compound & symmetry & case & theory & remark & result \\
\hline
TaSe₃ & P2₁/m, no. 11 & holes & HSE06 + SOC & - & Seebeck coefficient α for a doping density of 1e+18/cm³ at 600 K 19 uV/K \\
ZnCN₂ & R3̄m, no. 166 & - & DFT (r2SCAN) & - & hole effective mass including the polaron correction 2.3 mₑ \\
BiBa₂F₈ & Imm2, no. 44 & - & DFT (r2SCAN) & - & calculated Eg 0.59 eV \\
AuPt₂Pd₃ & P4/mmm, no. 123 & gold-197 Mössbauer spectra & DFT (r2SCAN) & - & quadrupole splitting (QS) at the Au site 0.17 mm/s; electric field gradient (EFG) Vzz at gold nuclei 1.65 ×10²¹ V/m²; η of the EFG at Au 0.00 \\
Os₂NBr₈ & C2/m, no. 12 & - & r2SCAN+rVV10 shifted to the HSE06 gap & - & coefficient of direct absorption for 589 nm light 27 per μm \\
OsY₆Cl₁₀ & P1̄, no. 2 & - & r2SCAN+rVV10 & - & calculated Eg 0.32 eV \\
AuAgPt₂Sc₄ & R3̄m, no. 166 & - & DFT (r2SCAN) & - & absolute value of eQV_zz/h at the gold nucleus 18.8 MHz; frequency of the uppermost Au NQR line 9.38 MHz \\
Y6WO12 & R-3 & interstitial W & r2SCAN with HSE06 band edges & further charges may be stable & 0–0 transition energy for electron capture starting from charge state +6 2.53 eV; structural relaxation energy after a defect of charge +6 captures an electron 1.10 eV; average phonon energy ⟨ħω⟩ for electron trapping at a defect of charge +6 64 meV; lower limit on the Huang–Rhys factor for electron capture by a center of charge +6 17.3; configuration-coordinate crossing-point barrier for electron capture by the +6 charge state 0.46 eV; photoluminescence peak energy for radiative recombination of a conduction-band electron with the defect in charge state +6 1.42 eV \\
KZr₂P₃O₁₂ & R3̄c, no. 167 & 300 K & DFT (r2SCAN) & - & four-phonon share of heat-carrying phonon scattering in per cent 18; off-diagonal contribution to lattice thermal conductivity in percent 44 \\
RhNiMnGe & I4̄m2, no. 119 & - & r2SCAN + SOC & - & MCA constant 0.25 MJ/m³; MCA energy 0.079 meV per magnetic atom; magnetocrystalline anisotropy field μ₀H_A 0.63 T; magnetic hardness parameter 0.56; theoretical (BH)_max 195 kJ/m³ \\
VBaSeS₂ & Amm2, no. 38 & - & r2SCAN + SOC & - & MCA constant 0.28 MJ/m³; MCA energy 0.21 meV per magnetic atom \\
PtLaSr₂Ba & P4/mmm, no. 123 & - & DFT (r2SCAN) & - & electric field gradient (EFG) Vzz at platinum nuclei 35.8 ×10²¹ V/m²; η of the EFG at Pt 0.00 \\